DFT results

Al2 Pt3 Y1 in P63/mmc, (11-20)-oriented surface, slab: large by r2SCAN -> adsorption energy of F by r2SCAN -2.203 eV
Ti2GaC MAX phase in P63/mmc, (10-10)-oriented surface, slab: large by r2SCAN -> adsorption energy of F by r2SCAN -2.14 eV
Hf2 Si2 Ti1 in P4/mbm, (211)-oriented surface by r2SCAN -> adsorption energy of F by r2SCAN -2.884 eV
HfCoGe in Pnma, (210) surface, slab: large by r2SCAN -> adsorption energy of F by r2SCAN -2.102 eV
Ga1 Nb2 Ni3 in P63/mmc, (11-20)-oriented surface, slab: large by r2SCAN -> adsorption energy of F by r2SCAN -1.722 eV
Hf2 Ir1 N1 Zr1 in Cmcm, (130)-oriented surface by r2SCAN -> adsorption energy of F by r2SCAN -2.913 eV
Ti6ON2 in P-31m, (2-1-11) surface by r2SCAN -> adsorption energy of F by r2SCAN -3.188 eV
Al1 Lu1 Pd1 in P-62m, (11-21)-oriented surface by r2SCAN -> adsorption energy of F by r2SCAN -2.656 eV
Ag1 Co1 Zr4 in P4/mmm, (110)-oriented surface, slab: large by r2SCAN -> adsorption energy of F by r2SCAN -2.881 eV
Al3 N1 Zr5 in P63/mcm, (10-10)-oriented surface by r2SCAN -> adsorption energy of F by r2SCAN -2.342 eV
C2 Ti1 Zr2 in C2/m, (010)-oriented surface by r2SCAN -> adsorption energy of F by r2SCAN -2.853 eV
L12 Cu3Al in Pm-3m, (111)-oriented surface by r2SCAN -> adsorption energy of F by r2SCAN -1.051 eV
Hg1 In3 Zr2 in Cmmm, (131)-oriented surface by r2SCAN -> adsorption energy of F by r2SCAN -2.097 eV
Ge1 Nb1 in P213 by r2SCAN -> adsorption energy of F by r2SCAN -1.752 eV
Zr5Sn3O in P63/mcm by r2SCAN (remark: −2.64 eV on another face) -> adsorption energy of F by r2SCAN -3.039 eV
L12 TiAl3 in Pm-3m, (111) surface by r2SCAN -> adsorption energy of F by r2SCAN -1.192 eV
N1 Ni1 Zr3 in Cmcm, (130)-oriented surface by r2SCAN -> adsorption energy of F by r2SCAN -2.831 eV
N4 Sc2 Zr3 in P-3m1, (10-13)-oriented surface by r2SCAN -> adsorption energy of F by r2SCAN -3.23 eV
Co5 Ga6 Mn1 in Immm, (123)-oriented surface by r2SCAN -> adsorption energy of F by r2SCAN -0.74 eV
Ge4 Hf2 Ti3 in P21/c, (100)-oriented surface by r2SCAN -> adsorption energy of F by r2SCAN -2.449 eV
Tc2 Tl1 Zr3 in P4/mmm, (001)-oriented surface by r2SCAN -> adsorption energy of F by r2SCAN -2.625 eV
S1 Zr3 in P42/n, (110)-oriented surface by r2SCAN -> adsorption energy of F by r2SCAN -2.955 eV
L12 MnNi3, (111)-oriented surface by r2SCAN -> adsorption energy of F by r2SCAN -0.852 eV
Co1 Sn1 Y1 in Pnma, (101)-oriented surface by r2SCAN -> adsorption energy of F by r2SCAN -2.543 eV
Nb1 Ni1 Os1 in P63/mmc by r2SCAN (remark: −2.13 eV on another face) -> adsorption energy of F by r2SCAN -1.723 eV
Al1 Ca2 Ga1 in Cmcm, (100)-oriented surface by r2SCAN -> adsorption energy of F by r2SCAN -2.996 eV
Fe1 Si1 Sm1 in P4/nmm, (001)-oriented surface by r2SCAN -> adsorption energy of F by r2SCAN -2.585 eV